LaCr3(BO3)4 in R32 (at 600 K) was studied in r2SCAN+U, where its ω at 50% κ$_{ph}$ accumulation (100 nm grains) equals 107 1/cm and its ω at 90% κ$_{ph}$ accumulation (100 nm grains) equals 291 1/cm.
Within DFT (r2SCAN), BaAl$_{2}$O$_{4}$ in Ama2 is found to have an optical dielectric constant of 2.87, a lattice contribution to the static dielectric constant of 6.94, an optical index n of 1.69, a birefringence Δn of 0.015, a normal-incidence reflectivity from ε$_{∞}$ of 0.066 and an α$_{e}$ of 9.52 Å³ per formula unit. Experiment gives BaAl2O4 (P63) a refractive index of 1.683 (at 589 nm).
Within r2SCAN+U and HSE06, ZnCrSF$_{5}$ in P1 is found to have an optical dielectric constant of 2.40, a lattice contribution to the static dielectric constant of 2.75, an optical index n of 1.55, a birefringence Δn of 0.135, a normal-incidence reflectivity from ε$_{∞}$ of 0.046 and an α$_{e}$ of 9.80 Å³ per formula unit.
Within r2SCAN+rVV10, C4H12AgNS5 in Cc (remark: without LO-TO splitting) is found to have a maximum zone-center phonon frequency (no LO-TO splitting) of 3151 1/cm.